orthorhombic ordered CdS₀.₂₅Te₀.₇₅ (space group Pmn2₁, #31) was studied in DFT (PBEsol), where its heat of formation equals -0.43 eV/atom.